Calculated properties

With HISS + one-dimensional multiphonon theory with HSE06 coupling, we obtain for interstitial Pt in 4H-SiC (spin state with total moment 0 μB for defect charge 0 and 1 μB for defect charge -1) (remark: from an extrapolated curve; such values missed their lab check badly, and real capture can be far faster) a direct multiphonon-emission cross section for conduction-band electron capture at 300 K, q = 0 of 1.2e-14 cm².

With r²SCAN, we obtain for the recoil ejection of F from the surface of α-cristobalite SiO2(101) at a coverage of 4.9 F/nm² (momentum imparted along the outward normal to the topmost atom, F, held to the surface by 1 F-Si bond, 1.63 nm² surface cell at 0 K) a pre-kick F-Si surface-attachment bond length of 1.57 Å, a pre-recoil Bader charge Q_B of the F that receives the kick of -0.83 e and a mean Bader charge on the bonded Si neighbors before the kick of 3.24 e.

With ωB97M-V//ωB97X-D3(BJ), we obtain for gaseous Mg(CF3)Cl (name: chloro(trifluoromethyl)magnesium) a Mg 3s character of the excess-electron orbital in the relaxed anion of 58 %, a C 2s character of the excess-electron orbital in the relaxed anion of 6 %, a Cl 3p character of the excess-electron orbital in the relaxed anion of 5 %, an excess-electron orbital weight outside the occupied free-atom shells (relaxed anion) of 25 % and an excess-electron orbital RMS radius (optimised anion) of 2.2 Å.

With HSE, we obtain for Y,Gd-codoped t-Hf0.5Zr0.5O2 (P42/nmc) with 3.12% Y and 3.12% Gd on the cation sublattice and 1.56% of O sites vacant for charge compensation (stress-free, Hf15Zr15YGdO63 SQS supercell, one configuration) (remark: not checked against measurements) a shortest edge length of the pseudo-cubic unit cell of 5.086 Å, an intermediate-length cell edge in the pseudocubic setting of 5.094 Å and a longest pseudocubic lattice constant of 5.177 Å.

Calculations on a single Si vacancy at the Si-terminated (021) surface of C49 ZrSi2 (surface reconstruction not considered) with PBEsol + transition-state theory with r²SCAN vibrations (remark: the same calculation in r2SCAN missed its lab check on pure metals' adatoms; another, rearranged cut of this plane is lower; this ideal face wouldn't be stable in equilibrium) yield a log₁₀(D_∥ / cm² s⁻¹) of the defect at 300 °C, parallel to [100] of -10.5, a log10 of the surface mass-transport diffusivity δD (cm³/s) at 100 °C along [100], stoichiometric crystal of -29.8, a log10 of the surface mass-transport diffusivity δD (cm³/s) at 300 °C along [100], stoichiometric crystal of -22.9 and a log10 of the surface mass-transport diffusivity δD (cm³/s) at 400 °C along [100], stoichiometric crystal of -20.9.

With B2GP-PLYP-D3(BJ)//ωB97X-D3(BJ), we obtain for the gas-phase dissociation HNEtMe → CH3NHCHCH3 + H (parent molecule: ethylmethylamine) (remark: not checked against measurements) a BDE(0 K) of 3.74 eV.

Calculations on the reaction Mo(MeCp)(CO)2(NO) → O* + C8H7MoNO2* (Mo(MeCp)(CO)2(NO) = dicarbonyl(methylcyclopentadienyl)(nitrosyl)molybdenum) at a full inhibitor layer of acetylacetone (enol) (bound by Hacac → C5H7O2* + ½ H2; 3.4 per nm²), less one molecule per cell, on TiN(100) (clean surface) (in-plane cell area 1.78 nm²) with r²SCAN+rVV10 yield a reacting N–O bond distance at the saddle point of 1.75 Å, a reacting N–Ti bond distance at the saddle point of 1.94 Å and a reacting O–Ti bond distance at the saddle point of 1.96 Å.

Calculations on strontium-doped HfO2 in the polar Pca2_1 phase, Sr on 3.12% of cation sites with compensating V_O on 1.56% of O sites ((111) film, -3% biaxial strain, Hf31SrO63 SQS cell, homogeneous polarization switching with polar and spacer layers interchanged) with r²SCAN+rVV10 yield a mean anion travel with respect to the cation sublattice of 0.556 Å and an effective charge of an anion over its travel of -1.96 e.